{"compound": "wurtzite ZnO", "space_group": "P63mc", "system": "N on O's site next to interstitial Li, charge 0, Cs symmetry", "method": "RPBE at r2SCAN's lattice", "mean distance from N to 4 Zn neighbours (for the defect's N) [Å]": 1.940, "mean distance from Li to 2 O neighbours (for the defect's Li) [Å]": 1.938}